Computed values

1. Co3In2Sn (P6/mmm): PBEsol (remark: the magnetic order is undecided) magnetic moment 0.27 μ_B/atom
2. Sc2RhAgBi2 (P-4m2): r2SCAN+rVV10 magnetic moment 0.00 μ_B/atom
3. KMgCoH₆ (C2/m, no. 12): PBE magnetic moment 0.00 μ_B/atom
4. Co₂TeO₆ (P4₂/mnm, no. 136): r2SCAN+rVV10 magnetic moment 0.00 μ_B/atom
5. Li₇AsTe₂ (P6₃/mmc, no. 194): r2SCAN+rVV10 magnetic moment 0.00 μ_B/atom
6. IrPb (P6₃/mmc, no. 194): PBE magnetic moment 0.00 μ_B/atom
7. TiTaIr₆B (P4/nmm, no. 129): r2SCAN magnetic moment 0.00 μ_B/atom
8. Sr₄₁Zn₁₉ (P2/m, no. 10): r2SCAN magnetic moment 0.00 μ_B/atom
9. AgBiCr₂O₈ (I-4, no. 82): r2SCAN magnetic moment 0.00 μ_B/atom
10. Ca₂HgWO₆ (P2₁/c, no. 14): r2SCAN+rVV10 magnetic moment 0.00 μ_B/atom
11. BaNi2F6 (P-31m): r2SCAN+rVV10 magnetic moment 0.44 μ_B/atom
12. La₃BiFe₄O₁₂ (Pm, no. 6): r2SCAN+U magnetic moment 0.00 μ_B/atom
13. Cd2UF8 (I-42m): r2SCAN+U (remark: the magnetic order is undecided) magnetic moment 0.18 μ_B/atom
14. H₄P₂O₂ (P1, no. 1): r2SCAN+D4 magnetic moment 0.00 μ_B/atom
15. Li₃GaAl₂O₆ (C2/m, no. 12): r2SCAN magnetic moment 0.00 μ_B/atom
16. PbO (R3m): HSE06+D3 magnetic moment 0.00 μ_B/atom
17. Ba₃Ta₂O₈ (R-3, no. 148): PBE magnetic moment 0.00 μ_B/atom
18. MnSO₄ (Imma, no. 74): r2SCAN magnetic moment 0.00 μ_B/atom
19. Ba₂Bi₃ (Immm, no. 71): PBE magnetic moment 0.00 μ_B/atom
20. LiWBr5 (C2/m): r2SCAN+rVV10 magnetic moment 0.00 μ_B/atom
21. Cs₂KMnF₆ (I4/mmm, no. 139): r2SCAN+U+rVV10 (remark: the magnetic order is undecided) magnetic moment 0.40 μ_B/atom
22. Sr₃Ir₂O₉ (R-3m, no. 166): r2SCAN+rVV10 magnetic moment 0.00 μ_B/atom
23. RbICl4 (I4/mcm): r2SCAN+rVV10 magnetic moment 0.00 μ_B/atom
24. perovskite CaTaO₂N: PBE magnetic moment 0.00 μ_B/atom